Crystal	Space group	System	Method	Remark	Fermi contact term for ⁶⁹Ga [MHz]	Anisotropic part (A∥ − a_iso)/2 of the ⁶⁹Ga hyperfine interaction [MHz]
wurtzite GaN	P63mc	interstitial N, charge +2, spin 1/2, about C1 symmetry, nucleus: Ga with 4 N at 1.92 to 1.95 Å, 5.38 Å from the atom with the most spin	hybrid DFT (HSE06)	the isotropic part lacks core polarization	8.45	1.20